First-principles data

α-cristobalite SiO₂(101) slab with 4.9 single Si–OH groups per square nanometer of surface, reaction O-GaMe2* + AcOH → O-GaMe(OAc)* + CH4 (co-reactant's ligand exchange; following O-H* + GaMe3 → O-GaMe2* + CH4; the grafted Ga is bonded to one O and one OH of the surface), computational cell spanning 1.63 nm^2 by transition-state theory on RPBE//r2SCAN+rVV10 (remark: r2SCAN+rVV10 missed its lab check on barriers) -> base-10 logarithm of the forward reaction rate constant (s⁻¹) from the adsorbed complex at 300 °C 6.4, base-10 logarithm of the forward reaction rate constant (s⁻¹) from the adsorbed complex at 400 °C 7.3